First-principles data

Compound	Symmetry	Case	Theory	Result
RhTaO4	P2/c	neutral O vacancy (next to 1 Rh and 2 Ta), 48-atom cell, from the pure elements	PBEsol	E_f 4.68 eV
MgHg4Se5	#119	(100) surface plane, d_slab = 4.3 Å	PET-MAD-S 1.6+D3(BJ) (machine-learned potential)	surface formation energy 0.33 J/m2